Simulation summary

At the revPBE level, orthorhombic GeTi3O8 (Pmmm) (keeping the HfTi3O8 lattice) shows a calculated smallest valence-to-conduction band gap at the same k-point of 1.191 eV. At the hybrid DFT (HSE06) level, PbTiO3 (P4mm) (+3.6% biaxial strain in the (100) plane, other dimensions held) shows a calculated smallest valence-to-conduction band gap at the same k-point of 3.479 eV. At the DFT (PBE) level, orthorhombic Nb3N5 (Cmcm) (under uniaxial strain of +2.4% in the [100] direction) shows a calculated smallest valence-to-conduction band gap at the same k-point of 1.021 eV. At the HSE06@PBE level, CdAl2Se2Te2 (C2) (-1.5% biaxial strain in the (001) plane) shows a calculated smallest valence-to-conduction band gap at the same k-point of 2.315 eV.